Calculated properties

At the transition-state theory on rev-vdW-DF2//r2SCAN+rVV10 (no better than guessing on published processes) level, the initial uptake of (cyclopentadienyl)indium with no inhibitor on bare Mo(110) vs. a-HfO₂ (6.7 OH/nm²) (P_prec = 10 Pa) (remark: this method missed its lab check on sticking probabilities; first steps on ideal surfaces, not a film's selectivity; one patch of a glass that a learned potential made; this approach missed its lab check on selectivity; uptake on Mo(110) may be too high) shows a log10 of the Mo(110)/HfO₂ uptake rate ratio at 150 °C of 3.6, a log10 of the Mo(110)/HfO₂ uptake rate ratio at 250 °C of 3.7 and a log10 of the Mo(110)/HfO₂ uptake rate ratio at 350 °C of 3.7.